Crystal & Symmetry & System & Functional & Remark & Result \\
\hline
weberite Na$_{2}$CuCrF$_{7}$ & - & - & r²SCAN & - & largest local spin magnetic moment μ$_{spin}$ 2.870 μ_B \\
monoclinic ordered ZrSe$_{1.5}$S$_{0.5}$ & #8 & under biaxial strain of +1% in the (100) plane, other dimensions fixed & HSE06@PBE & doubtful: the step to a band edge, which was taken from another method's bands, may not hold here & computed minimum vertical band gap 1.050 eV \\